Calculations on the reaction HfCl4 → HfCl4* (between the inhibitors) at a full inhibitor layer of (dimethylamino)dimethyl(octyl)silane (bound by SiMe2(nOct)(NMe2) → SiC12H28N* + ½ H2; 1.9 per nm²) on bare Ru(0001) (1.57 nm² cell, gas at 10 Pa) with transition-state theory on optB88-vdW//r²SCAN+rVV10 (remark: not checked against measurements; from a constrained structure, not a true saddle; the inhibitors move aside, over an unknown barrier; the top may be a constrained point on the way into the layer; with estimated vibrations) yield a log10 of the first-order rate constant for reaction of the adsorbed species, in s⁻¹, at 250 °C of 12.4, a log10(k_rev/s⁻¹) at 250 °C of 2.2 and a log10 of the reaction probability per surface collision at 250 °C of 0.0.

With transition-state theory on rev-vdW-DF2//r²SCAN+rVV10, we obtain for the reaction Mo(PhEt)(PhEt·H)* + H2 → Mo(PhEt·H)(H2)* + PhEt on amorphous Al2O3 with 7.2 OH per nm², carrying the product of O-H* + Mo(PhEt)2 → O-Mo(PhEt)(PhEt·H)* (2.22 nm² cell, gas at 10 Pa) (remark: not checked against measurements; a lower path may exist; one patch of a glass that a learned potential made; the slab has a lower form; with estimated vibrations) a log10 of the first-order rate constant for reaction of the adsorbed species, in s⁻¹, at 250 °C of -0.3.

With transition-state theory on optB88-vdW//r²SCAN+rVV10, we obtain for the reaction [CHO2]* + Hf(NMe2)4 → NMe2* + [CHO2]Hf(NMe2)3* (Hf(NMe2)4 = tetrakis(dimethylamido)hafnium) at a full inhibitor layer of HCOOH (bound by HCOOH + OH* → CHO2* + H2O; 6.7 per nm²), less one molecule per cell, on amorphous HfO₂ with 6.7 OH per 100 Å² of surface (cell footprint 1.19 nm², gas pressure set to 10 Pa) (remark: not checked against measurements; from a constrained structure, not a true saddle; one patch of a glass that a learned potential made; with estimated vibrations) a log10 of the first-order rate constant for reaction of the adsorbed species, in s⁻¹, at 250 °C of 11.6.

With transition-state theory on optB88-vdW//r²SCAN+rVV10, we obtain for the reaction HfI4 → HfI4* (between the inhibitors) at a full inhibitor layer of pyridine (bound by pyridine → C5H4N* + ½ H2; 4.7 per nm²), less one molecule per cell, on bare W(110) (1.48 nm² cell, gas at 10 Pa) (remark: not checked against measurements; from a constrained structure, not a true saddle; the inhibitors move aside, over an unknown barrier; the top may be a constrained point on the way into the layer; with estimated vibrations) a log10 of the first-order rate constant for reaction of the adsorbed species, in s⁻¹, at 250 °C of 9.8.

Calculations on the reaction Si(NCO)4 → SiC4N4O4(CH3)* (in which the surface's Si-C bond parts, with what it took from the surface in brackets) on methylated amorphous SiO₂ as a model for SiOCH, with 2.8 Si–CH₃ nm⁻² and 1.4 OH nm⁻² (cell footprint 1.45 nm², gas pressure set to 10 Pa) with transition-state theory on rev-vdW-DF2//r²SCAN+rVV10 (remark: this method missed its lab check on sticking probabilities; one patch of a glass that a learned potential made; the slab may have a lower form; with estimated vibrations) yield a log10 of the first-order rate constant for reaction of the adsorbed species, in s⁻¹, at 250 °C of -11.4.

Calculations on the reaction Mo(CO)6 → Mo(CO)5* + CO* at a full inhibitor layer of pivalic acid (bound by tBuCOOH → C5H9O2* + ½ H2; 3.9 per nm²) on bare TiN(100) (1.78 nm² cell, gas at 10 Pa) with transition-state theory on rev-vdW-DF2//r²SCAN+rVV10 (remark: not checked against measurements; from a constrained structure, not a true saddle; its electronic state is in doubt; the reference layer relaxed to a lower form; with estimated vibrations) yield a log10 of the first-order rate constant for reaction of the adsorbed species, in s⁻¹, at 250 °C of -48.5.